Simulation summary

| Compound | Space group | Case | experimental value | Method | Remark | Result |
|---|---|---|---|---|---|---|
| BeAl2SiN4 | I-4 | - | - | DFT-r2SCAN | without LO-TO splitting | top zone-centre optical mode 835 cm⁻¹ |
| Pb7GeTe8 | Fm-3m | - | - | r²SCAN+rVV10 | without LO-TO splitting | top zone-centre optical mode 114 cm⁻¹ |
| MgZr(BO3)2 | R-3 | - | - | DFT-r2SCAN | - | fully quasi-harmonic mean linear thermal expansivity at T = 300 K computed with r2SCAN 6.6 ×10⁻⁶ K⁻¹; degree of cancellation of the positive thermal expansivity contribution by negative-γ phonon modes at T = 300 K (r2SCAN meta-GGA) 3 % |
| Mn3Bi2Sb | P6_3/mmc | (11-22) face | - | DFT-r2SCAN | - | γ_surf 0.77 J/m² |
| BeGaAsTe | R3m | - | - | r²SCAN+rVV10 | - | mass per unit volume 5.19 g cm⁻³; formation energy with respect to competing phases 14 meV/atom; cohesive energy E_c 3.56 eV/atom |
| Y3Th6N8 | P-31m | - | - | DFT-r2SCAN | - | volume 17.4 Å3/atom |
| Tl2In10Sn3Te19 | C2 | - | - | r²SCAN+rVV10 | - | formation energy from the elements -0.38 eV/atom |
| Zr3Ni2AlN | Fd-3m | - | - | DFT-r2SCAN | - | mass per unit volume 6.88 g cm⁻³; formation energy with respect to competing phases 5 meV/atom; cohesive energy E_c 5.94 eV/atom; N(E_F) 0.67 per eV per atom |
| Sc2Pd4PbGe | P4/mmm | spin-orbit: if heavy | - | Eliashberg theory (on r²SCAN's linear response, with PBEsol's spin-orbit correction) | - | r2SCAN-based isotropic Migdal–Eliashberg critical temperature corrected for spin-orbit interaction where applicable 3.6 K; anisotropic Eliashberg T_c (r2SCAN, with any spin-orbit correction) 3.8 K; electron-phonon coupling strength 0.87; ω_log 7.1 meV; r2SCAN electronic specific heat coefficient γ, including any spin-orbit correction 15.48 mJ/(mol K²); clean-limit London penetration depth (r2SCAN, with any spin-orbit correction) 67 nm |
| B2O3 | Pbca | - | B2O3 (amorphous): bulk modulus 12.1 GPa (293 K) | DFT-r2SCAN | - | K_0 235 GPa |
| ZnSb2 | Pbca | - | - | DFT-r2SCAN | - | phononic thermal conductivity κ_ph parallel to the crystallographic a axis at 300 K from the BTE at the r2SCAN level 5.03 W/(m·K); κ_lat,b (300 K, BTE, r2SCAN) 5.95 W/(m·K); lattice thermal conductivity κ_L in the c direction at 300 K from the phonon BTE with the r2SCAN functional 8.37 W/(m·K); thermal-conductivity-weighted median phonon mean free path at 300 K from r2SCAN BTE calculations 152.3 nm; r2SCAN-BTE orientationally averaged lattice thermal conductivity at 300 K in the isotopically pure limit 6.58 W/(m·K); proportion of heat-carrying phonon scattering due to four-phonon interactions in an r2SCAN BTE calculation at 300 K 10.4 % |
| HfSnO4 | Cmmm | temperature: 300 | - | Boltzmann equation in PET-MAD, on a structure that the potential relaxed and DFT didn't | - | relative coherence contribution to the lattice thermal conductivity at 300 K (BTE, machine-learned potential) 0.68 %; τ_4ph⁻¹/τ_tot⁻¹ for heat-carrying phonons at T = 300 K (machine-learned potential, Boltzmann equation) 3.5 %; phonon mean-free-path at a normalised accumulated thermal conductivity of 0.5 at 300 K (Peierls–Boltzmann equation, ML interatomic potential) 69.2 nm; κ_ph(300 K) along a from Boltzmann transport with a machine-learned force field 24.72 W/(m·K); lattice thermal conductivity κ_b at 300 K from BTE calculations with an ML potential 26.64 W/(m·K); lattice contribution to the c-axis thermal conductivity at 300 K from Boltzmann transport theory with a machine learning potential (MLP) 44.88 W/(m·K) |
| KNaTa2Si4O14 | Pc | - | - | DFT-r2SCAN | - | mass per unit volume 4.17 g cm⁻³; formation energy with respect to competing phases 15 meV/atom; cohesive energy E_c 6.45 eV/atom |
| Li2MgGa | F-43m | - | - | DFT-PBEsol | - | mass per unit volume 2.65 g cm⁻³; formation energy with respect to competing phases 6 meV/atom; N(E_F) 0.29 per eV per atom |
| CaMo2O4 | Pnma | - | - | r²SCAN+U | - | maximum atomic magnetic moment μ_max 1.67 μB; J_s 0.00 T; energy change from FM to the most stable non-FM ordering -120 meV per magnetic atom |
| Sc4NbV3Ir8Sb8 | P-4 | gap: G0W0, wavelength: 365, period: 100, width: 30, height: 150 | - | Meep, on r²SCAN with the gap of G₀W₀@r²SCAN | - | polarization extinction ratio (PER) of the wire grid at 365 nm 43.8 dB; wire-grid polarizer transmittance at 365 nm 61 % |